DFT results

CuZn<sub>2</sub>P<sub>2</sub>O<sub>8</sub> in No. 2; LDA+U; max. atomic spin moment m<sub>s</sub>: 0.677 Bohr magnetons
NdTe, thin (001)-oriented layer, about 10 Å thick, with La for the outermost Nd; PBEsol+U; work function Φ: 2.79 eV
SrIn<sub>2</sub>SnO<sub>6</sub>, thin (11-20)-oriented layer, about 11 Å thick (on the ordered crystal's own axes), with S for the outermost O; HSE06; electron affinity (EA): 4.45 eV
Hf<sub>2</sub>AgAuCu<sub>8</sub> in No. 115; GGA-PBEsol; density of electronic states g(E) within roughly 0.4 eV on either side of the Fermi level: 0.432 states/eV per atom; mixing enthalpy with respect to F-43m HfAuCu<sub>4</sub> and F-43m HfAgCu<sub>4</sub>: -1.120 meV per atom
Ti<sub>6</sub>NbMoC<sub>4</sub> in No. 160; WC; density of electronic states g(E) within roughly 0.4 eV on either side of the Fermi level: 0.746 states/eV per atom
NbMoSi in No. 189; PET-OMat-S (machine-learned potential); elastic tensor component C<sub>44</sub>: 128.1 GPa; Hill-averaged Poisson ratio: 0.273; longitudinal sound speed in the polycrystalline material: 6.813 km s⁻¹; aggregate shear-wave velocity V<sub>S</sub>: 3.808 km s⁻¹; θ<sub>D</sub> from the mean sound velocity: 505.1 K
(110)-oriented Ca<sub>4</sub>Mg surface in No. 114, 9.9 Å film; r²SCAN (remark: doubtful); density of electronic states g(E) within roughly 0.2 eV on either side of the Fermi level: 0.996 states/eV per atom
SrAu6Ga4 in P-6m2, neutral Ga vacancy (8-fold site), 33-atom cell, from the pure elements; GGA-PBEsol; formation energy E<sub>f</sub>: 1.22 eV
Ag<sub>2</sub>Zn<sub>3</sub>Al<sub>2</sub> in No. 12, neutral B at an interstitial site (B<sub>i</sub>), 28-atom cell, from the pure elements; SOGGA (remark: doubtful: it includes the strain energy of another functional's geometry); formation energy E<sub>f</sub>: 1.52 eV
TaS<sub>2</sub> in No. 166, Sc on the Ta site (ScTa), 25% Sc; optB88-vdW; density of electronic states g(E) within roughly 0.4 eV on either side of the Fermi level: 0.329 states/eV per atom
LuCuAs<sub>2</sub> in No. 129; GGA-PBEsol; mean atomic volume: 17.3 Å^3/atom
ScAgZn<sub>2</sub> in No. 225; r²SCAN; cell parameter a: 6.399 Å
Ag3SbS2Se2 in C2, Te substituting for S, 1 in 8; r2SCANh; calculated gap between the highest occupied and lowest unoccupied levels: 0.732 eV
Ni<sub>2</sub>In<sub>2</sub>Bi in No. 156; GGA-PBEsol; cell parameter a: 4.395 Å; cell parameter along the c axis: 11.28 Å; ρ: 9.789 g/cc; average distance from each atom to its closest neighbor: 2.650 Å; separation of the closest pair of atoms: 2.594 Å
(110)-oriented Sr<sub>2</sub>ZnPAs surface in No. 36, 12.2 Å film; optB88-vdW (remark: doubtful: it includes the strain energy of another functional's geometry); γ<sub>surf</sub>: 1.01 J/m²
MoCo2Al in P4/mmm, (110) surface, 5.7 Å film; MS1; work function Φ: 4.60 eV